[r²SCAN-L] rhombohedral La-Rh-Co compound La8Rh3Co (R-3m, rhombohedral), Sr_{La} defect (next to 3 Rh), 1 in 16: density of states within about 0.4 eV of the Fermi level = 0.948 states/eV per atom
[MACE-MPA-0 (machine-learned potential)] InGa3P4 (Amm2), N substituting for P (next to 4 Ga), 1 in 16: substitution energy = 1.37 eV
[DFT-PBEsol] Fr4OCl2, film, in (100) orientation,, about 14 Å thick (on the ordered crystal's own axes): electron affinity = 1.78 eV
[DFT (r2SCAN)] Ru6Pt (C2/m), neutral Pt vacancy, 35-atom cell: density of states within about 0.4 eV of the Fermi level = 1.040 states/eV per atom
[hybrid DFT (HSE06)] tetragonal Sc-Pd-Ag compound ScPd5Ag2 (I4/mmm, tetragonal), (1 0 0)-oriented surface, 9.9 Å film (remark: doubtful: it includes the strain energy of another functional's geometry): surface energy = 1.37 J/m²
[DFT (LDA)] tetragonal Ru-Ni-Al compound RuNi4Al5 (P4/mmm, tetragonal) (remark: doubtful: it includes the strain energy of another functional's geometry): formation energy = -0.70 eV per atom
[DFT-PBEsol] rhombohedral Pt-Ni compound Pt3Ni4 (R3m, rhombohedral), Fe_{Ni} defect (site 3 of 4), 6.25% Fe: density of states within about 0.4 eV of the Fermi level = 1.347 states/eV per atom, spin polarisation near the Fermi level = -49.23 %, net spin moment of the cell = 15.92 μB, largest spin moment on one atom = 2.949 μB
[DFT-PBEsol] hexagonal BaBrI (P-62m, hexagonal): electron effective mass = 0.56 electron masses
[HISS] TiRu3Al2 (P4/mmm), (101) surface, 11.4 Å film (remark: doubtful: it includes the strain energy of another functional's geometry): surface energy = 2.89 J/m²
[hybrid DFT (HSE06)] HgZn2SSe2 (Imm2), (010) surface, 8.1 Å film: calculated smallest direct gap = 1.911 eV
[DFT (r2SCAN)] orthorhombic vanadium gold sulfide V2AuS4 (Imm2, orthorhombic), (1 0 0)-oriented surface, 4.7 Å film: mean distance to the nearest neighbour = 2.224 Å, distance between the film's outermost nuclei = 3.566 Å, shortest distance between two atoms = 2.119 Å
[optB88-vdW] tetragonal tantalum silicide Ta3Si (I-4, tetragonal), (1 1 0)-oriented surface, 14.4 Å film: work function = 4.19 eV